First-principles data

r2SCAN meta-GGA predicts that Sn$_3$O$_4$ (Pbam) has a cell volume per atom of 16.4 Å3/atom.